Simulation summary

| compound | space group | case | theory | result |
|---|---|---|---|---|
| olivine-type Mn2SiS4 | Pnma | transition: Néel | HSE06 fit to orders | MFA antiferromagnetic ordering temperature T_N by total-energy mapping with the HSE06 hybrid functional 152 K; paramagnetic Curie temperature θp by energy-mapping analysis with HSE06 -232 K; magnon bandwidth from HSE06 energy mapping 22 meV; magnon speed from a fit to HSE06 energies of magnetic configurations 4.0 km/s |
| Ba-Ag-In compound BaAg2In5 | Immm | (1 0 1) face | r2SCAN | E_surf 0.58 J/m2 |
| LaNiIrO6 (lanthanum nickel iridium oxide) | P312 | - | r2SCAN | density ρ 7.05 g cm⁻³; energy relative to competing phases 32 meV/atom; crystal binding energy relative to isolated atoms 5.33 eV atom⁻¹ |
| Tm-In compound Tm2In3 | P4/m | - | r2SCAN | mean linear thermal expansion coefficient at 300 K within the full quasi-harmonic approximation (r2SCAN) 19.0 ppm/K; percentage of the positive CTE contribution offset by negative-Grüneisen modes at 300 K (r2SCAN) 0.00 % |